DFT results

According to N12, Ir3PtGa4 in P4/mmm has a density of states N(E) averaged over approximately E_F ± 0.4 eV of 0.263 states/eV per atom. At the MS2 level, the Pb3S2Se(010) surface in P21/m (8.4 Å film) shows an ionization potential of 4.71 eV. According to DFT (PBEsol), CoPdPt7 in Fmm2 has a theoretical VBM–CBM gap of 0.00 eV. At the hybrid DFT (HSE06) level, SnPtSm in P-62m shows a density of states N(E) averaged over approximately E_F ± 0.4 eV of 0.573 states/eV per atom, a spin polarization P close to the Fermi level of 57.54 % and a largest atomic spin magnetic moment of 5.221 μB. According to MS1, W substituting for Sc in Sc2Pd5Al in Pbam (1 in 8) has a density of states N(E) averaged over approximately E_F ± 0.4 eV of 0.622 states/eV per atom. According to DFT (r2SCAN), SrAl2S2Se2 in Cccm has a ΔE_f of -1.59 eV/atom. According to SevenNet-l3i5 (machine-learned potential), the CoRuMgGe(110) surface in F-43m (10.4 Å film) has a γ_surf of 1.43 J m-2. At the HISS level, PtCo2Fe in I-4m2 shows a density of states N(E) averaged over approximately E_F ± 0.2 eV of 0.456 states/eV per atom, a spin polarization P close to the Fermi level of -61.60 % and a largest atomic spin magnetic moment of 3.437 μB. According to vdW-DF3-opt2, the (001) surface of MgCo4Ge6 in I-42m (8.6 Å film) (remark: doubtful: it includes the strain energy of another functional's geometry) has a γ_surf of 1.58 J m-2. According to r2SCAN+rVV10, a Li atom occupying a Hg lattice site in HgCd5S3Se3 in P3m1 (1 in 4) (remark: doubtful) has a net μ_spin per cell of 0.415 μB and a largest atomic spin magnetic moment of 0.079 μB. At the DFT (LDA) level, a neutral Ni vacancy (site 2 of 2) in SnInNi6 in P-6m2 (24-atom cell, from the pure elements) (remark: doubtful: it includes the strain energy of another functional's geometry) shows a formation energy of 1.24 eV. At the hybrid DFT (HSE06) level, Zr2CrN3 in Immm shows a density of states N(E) averaged over approximately E_F ± 0.2 eV of 0.210 states/eV per atom, a spin polarization P close to the Fermi level of -0.19 % and a largest atomic spin magnetic moment of 2.856 μB.